First-principles data

Task: estimate the MACE-MPA-0 (machine-learned potential) result for Pd3SSeTl2 [#160].
Answer: formation energy per atom -0.35 eV atom⁻¹

Q: What does PET-OMAD-S (machine-learned potential) give for Cl6K2ScTl [#123]?
A: The formation energy per atom is -1.69 eV atom⁻¹.